According to LDA, Tl<sub>Cd</sub> (next to 4 Se) in CdZnSSe in #8 (+1.5% biaxial strain in the (11-20) plane (indexed on the ordered cell), 25% Tl doping) has a lattice parameter along the a axis of 7.008 Å, a b lattice parameter of 3.865 Å, a c-axis lattice parameter of 13.46 Å, an average distance from the impurity site to the 4 nearest atoms of 2.908 Å and a volumetric strain based on volume per atom of -1.577 %.
According to PBEsol, cubic BaNbO<sub>3</sub> has a lattice parameter along the a axis of 4.082 Å. In the lab, BaNbO3 (Pm-3m) shows a = 4.085 Å (perovskite, first of two samples, powder diffraction).